Computed values

At the r²SCAN with HSE06 band edges level, an Ir substitutional on Al (Ir_{Al}) in Al₇BN₈ (Cm) (ordered alloy, Wyckoff position 4b coordinated by 4 N atoms at 1.90 Å on average, in the growth limit that minimizes the defect formation energy, with Ir and Al chemical potentials of 0 and -2.23 eV referenced to the pure elements) (remark: the host itself is unstable; the chemical potentials are unsure; an unsure finite-size correction; not checked against measurements) shows a defect formation energy at the valence band maximum (q = +4) of 0.39 eV, a defect formation energy at the valence band maximum (q = +3) of 0.32 eV and a defect formation energy at the valence band maximum (q = -4) of 19.81 eV.